Computed values

LaCp3 adsorbed on bare Cu(111), coverage 1.14 per nm², intact; rev-vdW-DF2 (remark: at best metastable, as a reacted form is lower in r2SCAN+rVV10); shortest bond from adsorbate La to surface Cu 3.42 Å
an adlayer of atomic P on Co(0001), 0.85 nm² cell; r2SCAN+rVV10//rev-vdW-DF2 (remark: not checked against measurements; its magnetic state may differ from rev-vdW-DF2's); mean formation energy per adsorbate (4.7 per nm², against PH3(g) and H2(g)) -1.19 eV; mean formation energy per adsorbate (7.1 per nm², against PH3(g) and H2(g)) -1.23 eV; mean formation energy per adsorbate (9.4 per nm², against PH3(g) and H2(g)) -1.16 eV; mean formation energy per adsorbate (10.6 per nm², against PH3(g) and H2(g)) -1.11 eV; mean formation energy per adsorbate (11.8 per nm², against PH3(g) and H2(g)) -1.08 eV; mean formation energy per adsorbate (14.1 per nm², against PH3(g) and H2(g)) -0.93 eV
Zn(NCO) + NCO dissociation channel of the isolated Zn(NCO)2 molecule; B2GP-PLYP-D3(BJ)//ωB97X-D3(BJ) (remark: not checked against measurements); bond dissociation energy at 0 K 4.49 eV
formation of NiH(tmeda)Cl and SiHCl3 from Ni(tmeda)Cl2 and SiH2Cl2 by gas-phase ligand exchange, tmeda: tetramethylethylenediamine; transition-state theory with Eckart tunneling on ωB97M-V//ωB97X-D3(BJ) (remark: not checked against measurements); log10 of the rate constant in cm³ molecule⁻¹ s⁻¹ (100 °C, high-pressure limit) -21.6; log10 of the rate constant in cm³ molecule⁻¹ s⁻¹ (200 °C, high-pressure limit) -20.5; log10 of the rate constant in cm³ molecule⁻¹ s⁻¹ (300 °C, high-pressure limit) -19.7; log10 of the rate constant in cm³ molecule⁻¹ s⁻¹ (400 °C, high-pressure limit) -19.1
clean W(110) vs. amorphous TiO2 with 4.1 OH/nm², initial uptake of tetrakis(dimethylamido)hafnium after the inhibitor butanal (100 Pa; a layer with a one-molecule gap in each cell wherever it stays), precursor at 10 Pa; transition-state theory on r2SCAN+rVV10 (no better than guessing on published processes) (remark: this method missed its lab check on sticking probabilities; first steps on ideal surfaces, not a film's selectivity; one patch of a glass that a learned potential made; the limits are for a further step that takes 1 s or no time; this approach missed its lab check on selectivity; uptake on TiO2 is rough; uptake on W(110) may be too high); lower limit of log10 of the uptake rate on W(110) over that on TiO2 (150 °C) -4.1; lower limit of log10 of the uptake rate on W(110) over that on TiO2 (250 °C) -5.4; lower limit of log10 of the uptake rate on W(110) over that on TiO2 (350 °C) -6.2; upper limit of log10 of the uptake rate on W(110) over that on TiO2 (150 °C) -1.2; upper limit of log10 of the uptake rate on W(110) over that on TiO2 (250 °C) -3.0; upper limit of log10 of the uptake rate on W(110) over that on TiO2 (350 °C) -4.3
Zr-alloyed anatase TiO2 with 2 Zr on the Ti sublattice per 8 formula units, one quasi-random cell, stress-free, space group P-1, the ideal anatase cell's axes a ≤ b, single domain at 0 K and fixed strain; DFT-LDA (remark: the same calculation in r2SCAN+rVV10 missed its lab check); lowest principal static permittivity 22.9; middle principal static permittivity 45.5; highest principal static permittivity 80.3
gas-phase ion-pair formation e⁻ + Mo(NtBu)Br → MoBr⁻ + NtBu⁺ (rearranged) + e⁻; r2SCAN-D4//ωB97X-D3(BJ) (remark: not checked against measurements); thermochemical threshold energy at 0 K 9.12 eV
Si, Hf_i center, charge 0, spin 1, about C3v symmetry, nucleus: Hf with 10 Si at 2.47 to 2.82 Å, part of the defect and with the most spin; r2SCAN on HSE06 geometries (remark: the ground state is unsure; sensitive to the k-mesh); net spin on the atom (in its Voronoi cell) 0.457 electrons
an isolated pair of neutral Sb and Ir atoms, lowest electronic state found, relative to the separate atoms; scalar-relativistic Hartree-Fock (remark: not checked against measurements); interaction energy (0.4 Å apart) 8513.3 eV; interaction energy (0.45 Å apart) 5919.6 eV; interaction energy (0.5 Å apart) 4256.3 eV; interaction energy (0.6 Å apart) 2363.0 eV; interaction energy (0.7 Å apart) 1362.7 eV; interaction energy (0.8 Å apart) 808.2 eV
a-InGaZnO4 (low density, 5.53 g/cc), Ga atom (with a share of the trapped electrons; neighbours O at 1.84, 1.85 and 1.89 Å; nearest metal Zn at 2.57 Å; 1.68 Å from the defect) at an O vacancy (charge 0; the missing O was bonded to 1 In, 1 Ga and 1 Zn; nearest metals Zn at 1.4 Å, Ga at 1.7 Å, In at 1.9 Å, Zn at 2.8 Å and Zn at 3.4 Å); r2SCAN ΔSCF (remark: not checked against measurements; a learned potential made the glass); core-level Ga 2p binding-energy shift (relative to its element's mean in the defect-free film) -0.50 eV
Ru(0001) at a terrace loading of 1.0 Br/nm², etch step *Ru + *Br → RuBr(g) (the Ru is an adatom, and takes Br from the terrace), 1.01 nm² cell; rev-vdW-DF2//r2SCAN+rVV10 (remark: not checked against measurements; a structure isn't fully relaxed); activation barrier 0.43 eV
CaHfO3 (perovskite), stress-free, space group Pnma, pseudocubic axes a ≤ b ≤ c; DFT (PBEsol); lattice constant a 3.969 Å; lattice constant b 3.978 Å; lattice constant c 3.978 Å; volume per formula unit 62.78 Å³
clean Ge(001)-(2×1) with its surface layer replaced by Si, reaction SiHCl3(g) → SiHCl2* + Cl* (dissociative adsorption; the two halves go to facing atoms of two dimer rows) at whichever two nearby dimer atoms give the lowest path (bare Si and bare Si), 2.56 nm² cell; r2SCAN+rVV10; Si-Si distance at the transition state (a bond that the reaction forms) 3.09 Å; Cl-Si distance at the transition state (a bond that the reaction forms) 2.45 Å; Si-Cl distance at the transition state (a bond that the reaction breaks) 2.18 Å; lower bound on the transition state's imaginary frequency 102 cm-1
amorphous In2O3, In atom (bonded to 6 O at 2.09 to 2.29 Å), defect-free, quenched sample 3; LAK on r2SCAN geometries (remark: such values missed their lab check, which had only other elements; a learned potential made the glass); quadrupole coupling C_Q of ¹¹⁵In -267 MHz
the gas-phase dissociative electron attachment e⁻ + Si(tBu)F2 → Si(tBu)F⁻ + F; PBE0-D3(BJ)//ωB97X-D3(BJ) (remark: not checked against measurements); thermochemical threshold energy at 0 K 4.56 eV
RuAl (Pm-3m), isolated 1.9 nm thick (110) slab, 9 atomic layers, with 7.9 F atoms/nm² adsorbed in an ordered layer on the top face; RPBE on rescaled r2SCAN geometries; density of states at the Fermi level (per atom of the conductor) 0.920 states/(eV atom)
CH2FI → CH2F + I (gas phase); r2SCAN-D4//ωB97X-D3(BJ) (remark: not checked against measurements); bond dissociation energy at 0 K 2.15 eV
Nb2P5 (Pnma); rev-vdW-DF2 (remark: not checked against measurements); harmonic free energy of formation at 200 °C (from solid Nb and black phosphorus) -0.597 eV/atom; harmonic free energy of formation at 300 °C (from solid Nb and black phosphorus) -0.591 eV/atom; harmonic free energy of formation at 400 °C (from solid Nb and black phosphorus) -0.586 eV/atom
wurtzite GaN with Dy on 16.7% of the cation sites, stress-free, one quasi-random Ga40Dy8N48 cell, uniform polarization reversal through the layered hexagonal structure; r2SCAN+rVV10; mean travel of the anions relative to the cations 1.242 Å; effective charge of an anion over its travel -2.99 e
Al(CH3CH(CH3)O)Cl_ads → Al(CH3CH(CH3)O)_ads + Cl_ads on Al3Ti(110) (Al termination); rev-vdW-DF2 (remark: this method puts whole depositions too far uphill); reaction energy (each species adsorbed separately) 0.91 eV
the gas-phase reaction Al(iPr)3 + H2O → Al(iPr)2(OH) + C3H8; PBE0-D3(BJ) (remark: not checked against measurements); reaction enthalpy at 298 K -153.6 kJ/mol; reaction entropy at 298 K and 1 bar 13 J/(mol K)
amorphous Al2O3 surface bearing 7.2 OH groups per nm², H2 adsorbed on a full inhibitor layer of HCOOH (bound by HCOOH + OH* → CHO2* + H2O; 4.5 per nm²), 1.11 nm² cell, gas at 10 Pa; transition-state theory on ωB97M-V//r2SCAN+rVV10 (remark: r2SCAN+rVV10 missed its lab check on layers' densities and losses; one patch of a glass that a learned potential made; the slab has a lower form); log10 of the equilibrium fractional coverage by the intact molecule, ignoring reactions (250 °C) -7.6
the gas-phase reaction GaCl2(OPh) → GaCl2 + OPh; a collision-limit estimate on r2SCAN-D4//PBE0-D3(BJ) (remark: not checked against measurements); log10 of an upper bound on the high-pressure rate constant in s⁻¹ (200 °C) -10.1; log10 of an upper bound on the high-pressure rate constant in s⁻¹ (300 °C) -5.0; log10 of an upper bound on the high-pressure rate constant in s⁻¹ (400 °C) -1.4
gaseous GeFBr3⁺, doublet, cation of: tribromofluorogermane; ωB97X-D3(BJ); Hirshfeld charge on the Ge atom 0.52 e; Hirshfeld charge on the F atom -0.15 e; least positive Hirshfeld charge on one Br atom 0.13 e; most positive Hirshfeld charge on one Br atom 0.25 e; Hirshfeld spin population on the Ge atom 0.01; Hirshfeld spin population on the F atom 0.00